{"formula": "clean Ru(0001) surface versus an a-SiO2 surface with 4.1 OH groups per nm²", "case": "initial uptake of tricarbonyl(trimethylenemethane)ruthenium after the inhibitor 1-hexyne (100 Pa; a layer with a one-molecule gap in each cell wherever it stays), precursor partial pressure 10 Pa", "xc": "transition-state theory on optB88-vdW//r2SCAN+rVV10 (no better than guessing on published processes)", "remark": "r2SCAN+rVV10 missed its lab check on sticking probabilities; first steps on ideal surfaces, not a film's selectivity; one patch of a glass that a learned potential made; the reference surface relaxed to a lower form; the slab has a lower form; this approach missed its lab check on selectivity; uptake on Ru(0001) is rough", "log10 of the uptake selectivity for Ru(0001) over SiO2 (ratio of rates) at 150 °C": -27.2}